First-principles data

Task: estimate the r²SCAN+rVV10 result for the etch step (*Ge)GeF3 + HF(g) + NH3(g) → *GeH + GeF4(g) + NH3(g) (HF breaking the last Ge-Ge back bond, with NH3 as the proton's relay; once the site has reacted with 2 HF) on Ge(110) covered by 1 ML H (one per top Ge atom) (surface unit cell of 1.36 nm²).
Answer: r(Ge–H) for the newly formed bond, product 1.54 Å

Task: estimate the r²SCAN+rVV10 result for the etch step (*Ge)GeF3 + HF(g) → *GeH + GeF4(g) (HF breaking the last Ge-Ge back bond; once the site has reacted with 2 F2) on Si<sub>0.5</sub>Ge<sub>0.5</sub>(100)-2×1 capped with one F per dimer atom (surface unit cell of 1.22 nm²) (remark: one random arrangement of the alloy).
Answer: r(Ge–H) for the newly formed bond, product 1.52 Å